First-principles data

In-Zn-O in the amorphous phase (In:Zn at. ratio 1:1), In atom (bonded to 6 O; to 5 O without the defect; 2.68 Å from the defect) (the higher in shift of 2 such) at interstitial H (charge -1; as a hydroxyl; nearest metals Zn at 2.6 Å, Zn at 2.6 Å, In at 2.7 Å, In at 2.7 Å and Zn at 3.0 Å) / r2SCAN (remark: not checked against measurements; a learned potential made the glass; it may ionize in a larger cell; metals trap two of the electrons, and in HSE06 such forms are almost never as stable as charge +1; includes a lasting rearrangement of the glass; without the cell's charged background, about 0.2 eV higher per unit of positive charge; with the core hole its sign may differ) / ΔE$_B$(In 1s, initial state) with respect to the pristine-film In average: 0.51 eV / initial-state contribution to the In 1s binding energy shift, referenced to the same atom with no defect present: 0.04 eV
In-Ga-O in the amorphous phase (In:Ga at. ratio 2:1), In atom (bonded to 6 O; to 5 O without the defect; 2.61 Å from the defect) at interstitial H (charge -1; as a hydroxyl; nearest metals In at 2.4 Å, In at 2.5 Å, In at 2.5 Å, In at 2.6 Å and Ga at 3.0 Å) / r2SCAN (remark: not checked against measurements; a learned potential made the glass; metals trap two of the electrons, and in HSE06 such forms are almost never as stable as charge +1; includes a lasting rearrangement of the glass; without the cell's charged background, about 0.2 eV higher per unit of positive charge; with the core hole its sign may differ) / ΔE$_B$(In 1s, initial state) with respect to the pristine-film In average: 0.17 eV / initial-state contribution to the In 1s binding energy shift, referenced to the same atom with no defect present: 0.21 eV
amorphous phase of In-Ga-Zn-O with 3:1:1 cation stoichiometry, In atom (bonded to 5 O; 3.97 Å from the defect) at an O vacancy with one H 2.8 Å away (charge -1; as H on metal; the missing O was bonded to 3 In and 1 Ga; the metals nearest to the vacant site are Ga at 1.4 Å, In at 2.0 Å, In at 2.5 Å, In at 3.6 Å and Ga at 3.9 Å) / r2SCAN (remark: not checked against measurements; a learned potential made the glass; metals trap two of the electrons, and in HSE06 such forms are almost never as stable as charge +1; without the cell's charged background, about 0.2 eV higher per unit of positive charge; with the core hole its sign may differ) / ΔE$_B$(In 1s, initial state) with respect to the pristine-film In average: 0.10 eV / initial-state contribution to the In 1s binding energy shift, referenced to the same atom with no defect present: -0.04 eV
amorphous In-Ga-Zn oxide (In:Ga:Zn = 10:1:1), In atom (with a share of the trapped electrons; neighbours O at 2.15, 2.21, 2.27, 2.36 and 2.36 Å; nearest metal In at 2.74 Å; 2.72 Å from the defect) at interstitial H (charge -1; as a hydroxyl; nearest metals Ga at 2.4 Å, In at 2.6 Å, In at 2.7 Å, In at 2.7 Å and In at 3.2 Å) / r2SCAN (remark: not checked against measurements; a learned potential made the glass; metals trap two of the electrons, and in HSE06 such forms are almost never as stable as charge +1; includes a lasting rearrangement of the glass; without the cell's charged background, about 0.2 eV higher per unit of positive charge; with the core hole its sign may differ) / ΔE$_B$(In 1s, initial state) with respect to the pristine-film In average: 0.53 eV / initial-state contribution to the In 1s binding energy shift, referenced to the same atom with no defect present: 0.61 eV
low-density a-InGaZnO$_4$ (ρ = 4.75 g/cm³), In atom (bonded to 5 O; 3.67 Å from the defect) at an O vacancy with one H 4.1 Å away (charge +1; as H on metal; the missing O was bonded to 2 Ga and 1 Zn; the metals nearest to the vacant site are Zn at 2.0 Å, Ga at 2.5 Å, Ga at 3.3 Å, In at 3.6 Å and In at 3.7 Å) / r2SCAN (remark: not checked against measurements; a learned potential made the glass; includes a lasting rearrangement of the glass; without the cell's charged background, about 0.2 eV higher per unit of positive charge; with the core hole its sign may differ) / ΔE$_B$(In 1s, initial state) with respect to the pristine-film In average: 0.04 eV / initial-state contribution to the In 1s binding energy shift, referenced to the same atom with no defect present: 0.24 eV
amorphous phase of In-Ga-Zn-O with 4:1:1 cation stoichiometry, In atom (bonded to 6 O; 3.66 Å from the defect) at an O vacancy holding one H (charge -1; as H on metal; the missing O was bonded to 4 In; nearest metals In at 1.6 Å, In at 2.0 Å, In at 2.3 Å, In at 2.7 Å and In at 3.8 Å) / r2SCAN (remark: not checked against measurements; a learned potential made the glass; it may ionize in a larger cell; metals trap two of the electrons, and in HSE06 such forms are almost never as stable as charge +1; without the cell's charged background, about 0.2 eV higher per unit of positive charge; with the core hole its sign may differ) / ΔE$_B$(In 1s, initial state) with respect to the pristine-film In average: -0.27 eV / initial-state contribution to the In 1s binding energy shift, referenced to the same atom with no defect present: -0.42 eV